[r2SCAN] intermetallic Mg4InSn5 (space group P4/mmm, #123), (001) facet, top layer In, then Sn: work function Φ = 3.8 eV
[r2SCAN] intermetallic Nd2Ni2Al (space group Immm, #71), (011) facet, top layer Nd, then Ni: work function Φ = 2.6 eV